First-principles data

Calculations on TiSn<sub>3</sub>S<sub>4</sub>Se<sub>4</sub> [No. 8] (-3% uniaxial strain parallel to [100]) with HSE06 yield a computed smallest direct gap of 0.715 eV.